{"compound": "ordered AgCl0.75Br0.25", "space_group": "I-42m", "method": "r²SCAN", "volume [Å³/atom]": 27.7}